Calculated properties

CoSi2 (Fm-3m) (fluorite-type structure, under a constant hydrostatic pressure of 8 GPa, in shear on (001) along [110], other stresses relaxed, stress and strain counted from the hydrostatic state) was studied in r2SCAN (remark: past the first instability in r2SCAN), where its separation of the neighboring silicon atoms pulled apart most when sheared to 14% strain equals 2.828 Å, its separation of the neighboring silicon atoms pulled apart most when sheared to 15.8% strain equals 2.862 Å, its separation of the neighboring silicon atoms pulled apart most when sheared to 16.6% strain equals 2.878 Å, its separation of the neighboring silicon atoms pulled apart most when sheared to 17.5% strain equals 2.889 Å, its separation of the neighboring silicon atoms pulled apart most when sheared to 21% strain equals 2.922 Å and its separation of the neighboring silicon atoms pulled apart most when sheared to 24.5% strain equals 2.952 Å.
Within harmonic transition-state theory on RPBE//rev-vdW-DF2, the reaction CH3F* → CH3* + F* on Cu(111) (remark: the reactant is unbound in this method, so this means little) is found to have a log10 of the forward rate constant in s⁻¹ at 200 °C of -1.3, a log10 of the forward rate constant in s⁻¹ at 300 °C of 1.3 and a log10 of the forward rate constant in s⁻¹ at 400 °C of 3.1.